{"compound": "CH3N(CH2)CH2CN(CH3)CH3 adsorbed on Co(0001)", "method": "RPBE//rev-vdW-DF2", "remark": "the same calculation in rev-vdW-DF2 missed its lab check", "E_f [CH4(g)/NH3(g)/H2(g) reference] [eV]": 9.06}
{"compound": "amorphous In-Ga-Zn-O (In:Ga:Zn = 2:1:1)", "system": "O atom (bonded to 2 In, 1 Ga and 1 Zn; 3.95 Å from the defect) at an O vacancy holding one H (charge -1; as H on metal; the missing O was bonded to 1 In, 1 Ga and 2 Zn; nearest metals In at 1.8 Å, Zn at 2.0 Å, Zn at 2.3 Å, Ga at 2.7 Å and Ga at 3.5 Å)", "method": "LAK on r2SCAN geometries", "remark": "such values missed their lab check; a learned potential made the glass; it may ionize in a larger cell; metals trap two of the electrons, and in HSE06 such forms are almost never as stable as charge +1; the sign means little, as η is near 1", "C_Q(¹⁷O) [MHz]": -0.64}
{"compound": "aqueous H2O2 oxidation of the Si–H bond in the SiGeSn model cluster Si(SiH3)(SnH3)(OH)–H", "system": "3 further explicit waters, etchant at 1 mol/L, one-step oxidation", "method": "ωB97M-V/C-PCM//B3LYP-D4", "remark": "this method missed its lab check; probably too high, as this functional overestimates saddles with a long O-O bond", "Gibbs energy of activation Δ‡G from separate reactants (T = 25 °C, making Si–O and H–O, breaking Si–H and O–O, transferring 3 H) [kJ/mol]": 165.0}
{"compound": "amorphous In-Ga-Zn-O (In:Ga:Zn = 3:2:1)", "system": "O atom (bonded to 3 Ga at 1.85 to 1.87 Å), defect-free, quenched sample 1", "method": "r²SCAN", "remark": "such values missed their lab check; a learned potential made the glass", "C_Q(¹⁷O) [MHz]": 4.73, "quadrupolar asymmetry parameter η_Q": 0.22}
{"compound": "2H-MoS2", "space_group": "P63/mmc", "system": "interstitial Si", "method": "DD-RSH-CAM", "remark": "a lower state may be missing; a further charge may be stable; this method missed its lab check", "most positive stable charge state [e]": 2, "lowest thermodynamically stable charge state [e]": -2}
{"compound": "clean Pt(111) surface", "system": "tricarbonyl(trimethylenemethane)ruthenium adsorbed on a full inhibitor layer of acetylacetone (enol) (bound by Hacac → C5H7O2* + ½ H2; 2.4 per nm²), less one molecule per cell,, 1.67 nm² cell", "method": "rev-vdW-DF2//r2SCAN+rVV10", "remark": "not checked against measurements", "adsorption energy of the intact molecule, negative when bound [eV]": -2.05}
{"compound": "clean W(110) surface", "system": "SiH2I2 adsorbed on a full inhibitor layer of butanethiol (bound by BuSH → C4H9* + S* + ½ H2; 2.7 per nm²), less one molecule per cell,, 1.48 nm² cell", "method": "r2SCAN+rVV10", "remark": "not checked against measurements", "adsorption energy of the intact molecule, negative when bound [eV]": -3.19}
{"compound": "SnPd5P", "space_group": "P4/mmm", "system": "r2SCAN structure", "method": "PBEsol + Boltzmann transport with a constant relaxation time", "remark": "the same calculation in r2SCAN missed its lab check on Hall coefficients for a constant mean free path; the mean Hall coefficient's sign depends on the scattering that is assumed", "295 K ordinary Hall coeff. (low field, B along a, − for electrons, + for holes) [×10⁻¹⁰ m³/C]": 1.98, "R_H (ordinary, B → 0, B ∥ c, T = 295 K, negative if electron-like) [×10⁻¹⁰ m³/C]": -1.29, "orientationally averaged weak-field ordinary Hall coefficient at 295 K [×10⁻¹⁰ m³/C]": 0.890}
{"compound": "a free-standing (001) film of 4 cation layers cut from tetragonal (P42/nmc) ZrO2", "system": "indexed on a 3.6 × 3.6 × 5.2 Å cell, with 2 × (O replaced by 2 F) on each face per 26 Å² cell", "method": "one-shot HSE06 on r2SCAN+rVV10 orbitals and geometries", "remark": "not checked against measurements; the film left that phase as it relaxed, and what it became depends on the search; the k-mesh can miss a band edge", "ionization energy averaged over both surfaces [eV]": 8.79, "E_vac − E_CBM averaged over both faces [eV]": 3.16, "calculated E_gap (counting any surface states) [eV]": 5.63}
{"compound": "the gas-phase dissociative electron attachment e⁻ + dmae → (CH3)2NCH2CHO + H⁻", "system": "parent molecule: 2-dimethylaminoethoxyl radical", "method": "CCSD(T)//ωB97X-D3(BJ)", "remark": "not checked against measurements", "thermochemical threshold E_th(0 K) [eV]": -0.02}
{"compound": "Al", "space_group": "Fm-3m", "system": "free-standing (111) slab, 0.69 nm thick,, 3 atomic layers, with 7.3 N atoms/nm² adsorbed in an ordered layer on the top face, 300 K, current along [10-1], by projection on atomic spheres", "method": "r²SCAN", "relative contribution of adsorbed nitrogen to the ballistic conductance [%]": 12.4, "layer-resolved ballistic conductance fraction (layer 1 from the top) [%]": 15.4, "layer-resolved ballistic conductance fraction (layer 2 from the top) [%]": 33.3, "layer-resolved ballistic conductance fraction (layer 3 from the top) [%]": 38.8}
{"compound": "the reaction MoCl5* → MoCl4* + Cl* on Mo(110) precovered with 3.6 CH3 per nm²", "system": "1.12 nm² cell", "method": "harmonic transition-state theory on rev-vdW-DF2", "remark": "this method missed its lab check on clean surfaces' barriers; the saddle has no imaginary mode on a rigid slab; the layer rearranges into a higher form than its reference, and a lower one may exist; may be too fast, as any rise to the separated fragments isn't counted", "log₁₀ of the reaction probability per gas-surface collision at 300 °C, without blocking by the layer": 0.0}
{"compound": "*CH3C(CH)OH → *CH3C(C)OH + *H over Cu(111)", "method": "r2SCAN+rVV10//rev-vdW-DF2", "remark": "the same calculation in rev-vdW-DF2 missed its lab check", "activation energy from the adsorbed reactant [eV]": 0.91}
{"compound": "H⁺ dissociation from aqueous [CrCl4(H2O)2]⁻ to form [CrCl4(OH)(H2O)]²⁻", "method": "LC-ωPBE-D3(BJ)/SMD//B3LYP-D4 with no outer waters and a literature proton hydration energy", "remark": "the same calculation in ωB97M-V/SMD missed its lab check; the method's mean absolute error on like measurements is 4.1 log units", "pKa (25 °C)": 11.4}
{"compound": "gaseous InMe2Br⁻", "system": "doublet, anion of: bromodimethylindium", "method": "ωB97X-D3(BJ)", "zero-point energy E_ZP [eV]": 1.909}
{"compound": "anatase TiO2:Al,P (1 Al and 1 P at Ti sites, 8-formula-unit cell)", "system": "lowest arrangement found, stress-free, space group P1, the ideal anatase cell's axes a ≤ b", "method": "r2SCAN+rVV10", "remark": "not checked against measurements; includes local shifts around the defects", "avg. Ti polar shift ∥ a [Å]": 0.044, "polar displacement parallel to b averaged over titanium sites [Å]": 0.014, "site-averaged Ti polar displacement δ_c [Å]": 0.005}